| compound | case | functional | remark | result |
|---|---|---|---|---|
| an adlayer of atomic Ta on N-terminated ε-TaN(10-11) | 1.12 nm² cell | RPBE//rev-vdW-DF2 | not checked against measurements; at best metastable in rev-vdW-DF2 | average formation energy per adsorbate at a coverage of 15.2 nm⁻², relative to bulk Ta 0.63 eV; average formation energy per adsorbate at a coverage of 16.1 nm⁻², relative to bulk Ta 0.89 eV |
| adlayer of SiH on the Si termination of C54-structured TiSi2(111) | surface cell area 1.36 nm² | RPBE//rev-vdW-DF2 | not checked against measurements; the surface itself rearranges; lies above a mixture of thinner and denser layers in rev-vdW-DF2 | mean reaction energy per adsorbate for forming the adlayer from SiH4(g) and H2(g), at 2.2 nm⁻² -0.02 eV |
| layer of O adatoms on the (110) surface of CoSi2 with mixed Co-Si termination | surface cell area 1.21 nm² | optB88-vdW//rev-vdW-DF2 | not checked against measurements; the surface itself rearranges; at best metastable in rev-vdW-DF2; the program warned about an electronic state; may be far too high, as forms that rebuild the surface were set aside | adlayer formation energy per adsorbate at 19.8/nm², with gas-phase O2 as the reference state -3.33 eV |
| an adlayer of Cp on Ir(211) | 1.09 nm² cell | RPBE//rev-vdW-DF2 | not checked against measurements; a forced packing, past saturation | mean reaction energy per adsorbate for forming the adlayer from CH4(g) and H2(g), at 4.6 nm⁻² 6.94 eV; mean reaction energy per adsorbate for forming the adlayer from CH4(g) and H2(g), at 5.5 nm⁻² 7.52 eV |
| layer of adsorbed (CH3)3CN on Mo/Si-terminated tetragonal MoSi2(110) | surface cell area 1.61 nm² | optB88-vdW//rev-vdW-DF2 | not checked against measurements; a forced packing, past saturation | adlayer energy of formation normalized per adsorbate, 3.7 adsorbates per nm², reference gases CH4, NH3 and H2 2.13 eV |
| an adlayer of atomic I on Si-terminated TaSi2(10-12) | 1.53 nm² cell | RPBE//rev-vdW-DF2 | not checked against measurements | adlayer formation energy per adsorbate at 0.7/nm², with gas-phase I2 as the reference state -1.15 eV; adlayer formation energy per adsorbate at 2.6/nm², with gas-phase I2 as the reference state -1.12 eV; adlayer formation energy per adsorbate at 3.9/nm², with gas-phase I2 as the reference state -1.06 eV; adlayer formation energy per adsorbate at 5.2/nm², with gas-phase I2 as the reference state -1.06 eV; adlayer formation energy per adsorbate at 6.5/nm², with gas-phase I2 as the reference state -0.89 eV |
| I/ScSi(010) (adatom layer, Sc/Si-terminated surface, c < a < b) | surface cell area 1.16 nm² | RPBE//rev-vdW-DF2 | not checked against measurements; at best metastable in rev-vdW-DF2; a forced packing, past saturation; the program warned about an electronic state | adlayer formation energy per adsorbate at 7.7/nm², with gas-phase I2 as the reference state -1.28 eV |
| adlayer of tmm on Ru(10-15) | 1.35 nm² cell, tmm: trimethylenemethane | rev-vdW-DF2 | - | mean reaction energy per adsorbate for forming the adlayer from CH4(g) and H2(g), at 0.7 nm⁻² 1.90 eV; mean reaction energy per adsorbate for forming the adlayer from CH4(g) and H2(g), at 1.5 nm⁻² 1.98 eV; mean reaction energy per adsorbate for forming the adlayer from CH4(g) and H2(g), at 3.0 nm⁻² 2.19 eV; mean reaction energy per adsorbate for forming the adlayer from CH4(g) and H2(g), at 3.7 nm⁻² 2.58 eV |
| adlayer of atomic H on Al/Cu-terminated θ-CuAl2(101) | surface cell area 1.41 nm² | RPBE//rev-vdW-DF2 | not checked against measurements; the surface itself rearranges; lies above a mixture of thinner and denser layers in rev-vdW-DF2 | adlayer formation energy per adsorbate at 10.7/nm², with gas-phase H2 as the reference state 0.04 eV; adlayer formation energy per adsorbate at 12.8/nm², with gas-phase H2 as the reference state 0.04 eV |
| SiH3 overlayer on CoSi(100) with both Co and Si exposed | surface cell area 1.17 nm² | optB88-vdW//rev-vdW-DF2 | not checked against measurements; at best metastable in rev-vdW-DF2 | mean reaction energy per adsorbate for forming the adlayer from SiH4(g) and H2(g), at 7.7 nm⁻² -0.55 eV; mean reaction energy per adsorbate for forming the adlayer from SiH4(g) and H2(g), at 10.2 nm⁻² 0.02 eV |
| atomic O adlayer on Si-terminated NiSi2(111) | surface cell area 1.15 nm² | r²SCAN+rVV10//rev-vdW-DF2 | not checked against measurements; the surface itself rearranges; at best metastable in rev-vdW-DF2; lies above a mixture of thinner and denser layers in rev-vdW-DF2; may be far too high, as forms that rebuild the surface were set aside | adlayer formation energy per adsorbate at 12.2/nm², with gas-phase O2 as the reference state -2.80 eV |
| CH3C on Ni-terminated delta-Ni2Si(100), cell setting b < a < c | surface cell area 1.05 nm² | optB88-vdW//rev-vdW-DF2 | not checked against measurements | mean reaction energy per adsorbate for forming the adlayer from CH4(g) and H2(g), at 1.0 nm⁻² 2.13 eV; mean reaction energy per adsorbate for forming the adlayer from CH4(g) and H2(g), at 1.9 nm⁻² 2.21 eV; mean reaction energy per adsorbate for forming the adlayer from CH4(g) and H2(g), at 2.9 nm⁻² 2.31 eV; mean reaction energy per adsorbate for forming the adlayer from CH4(g) and H2(g), at 9.6 nm⁻² 2.59 eV |
| atomic Ru adlayer on Al-terminated RuAl(100) | surface cell area 1.07 nm² | r²SCAN+rVV10//rev-vdW-DF2 | not checked against measurements; at best metastable in rev-vdW-DF2; may include the slab's own magnetism | average formation energy per adsorbate at a coverage of 22.3 nm⁻², relative to bulk Ru 0.55 eV |
| layer of Cl adatoms on the (110) surface of CoAl with mixed Al-Co termination | surface cell area 0.91 nm² | optB88-vdW//rev-vdW-DF2 | not checked against measurements; the surface itself rearranges; at best metastable in rev-vdW-DF2; lies above a mixture of thinner and denser layers in rev-vdW-DF2 | adlayer formation energy per adsorbate at 12.1/nm², with gas-phase Cl2 as the reference state -1.58 eV |
| an adlayer of atomic B on Mo(111) | 1.2 nm² cell | r²SCAN+rVV10//rev-vdW-DF2 | - | mean reaction energy per adsorbate for forming the adlayer from BH3(g) and H2(g), at 0.8 nm⁻² -1.33 eV; mean reaction energy per adsorbate for forming the adlayer from BH3(g) and H2(g), at 2.5 nm⁻² -2.03 eV; mean reaction energy per adsorbate for forming the adlayer from BH3(g) and H2(g), at 8.3 nm⁻² -1.89 eV; mean reaction energy per adsorbate for forming the adlayer from BH3(g) and H2(g), at 11.6 nm⁻² -1.86 eV; mean reaction energy per adsorbate for forming the adlayer from BH3(g) and H2(g), at 17.5 nm⁻² -1.73 eV; mean reaction energy per adsorbate for forming the adlayer from BH3(g) and H2(g), at 23.3 nm⁻² -1.63 eV |
| adsorbed NH2 on the Si-terminated (112) surface of tetragonal WSi2 | surface cell area 1.24 nm² | r²SCAN+rVV10//rev-vdW-DF2 | not checked against measurements; the surface itself rearranges | mean reaction energy per adsorbate for forming the adlayer from NH3(g) and H2(g), at 4.8 nm⁻² -1.02 eV; mean reaction energy per adsorbate for forming the adlayer from NH3(g) and H2(g), at 6.4 nm⁻² -0.97 eV; mean reaction energy per adsorbate for forming the adlayer from NH3(g) and H2(g), at 7.2 nm⁻² -0.93 eV; mean reaction energy per adsorbate for forming the adlayer from NH3(g) and H2(g), at 9.6 nm⁻² -0.81 eV; mean reaction energy per adsorbate for forming the adlayer from NH3(g) and H2(g), at 11.3 nm⁻² -0.73 eV; mean reaction energy per adsorbate for forming the adlayer from NH3(g) and H2(g), at 12.9 nm⁻² -0.62 eV |